{"compound": "monoclinic hafnium oxide", "system": "interstitial O, total magnetic moment 0 μB for q = 0 and 1 μB for q = -1", "method": "HSE06 hybrid DFT", "remark": "a lower electronic state was found; one charge is never the lowest (negative U); the carrier changes its orbital on the way; one vibration describes it poorly; the host also self-traps holes; such barriers missed their lab check, and real ones can be far lower", "classical hole capture barrier at charge -1 from the configuration coordinate diagram [eV]": 0.00}
{"compound": "alpha-alumina", "space_group": "#167", "system": "O-site Br, total magnetic moment 1 μB for q = 0 and 0 μB for q = -1", "method": "HSE06 hybrid DFT", "remark": "one charge is never the lowest (negative U); from an extrapolated curve; such barriers missed their lab check, and real ones can be far lower", "classical barrier to electron trapping by the defect in charge state 0, from configuration-coordinate curves [eV]": 0.09, "Marcus electron-capture barrier, q = 0 [eV]": 0.10}